First-principles data

MS1 predicts that monoclinic Ti<sub>3</sub>VO<sub>8</sub> [Pm, #6] has a net magnetic moment μ of 0.08 μB per atom.

r²SCAN predicts that tetragonal Rb<sub>2</sub>FeF<sub>5</sub> [P4/mmm, #123] has a net magnetic moment μ of 0.00 μB per atom.